First-principles data

compound; space group; case; functional; remark; ρ₀λ product (constant mean free path approximation) [×10⁻¹⁶ Ω m²]
BiPdSe; #198; r2SCAN structure; DFT-r2SCAN; -; 27.4
L21 Ni2TiGa; -; r2SCAN structure; LAK; the lattice has imaginary phonons at 295 K in one or more functionals; 10.1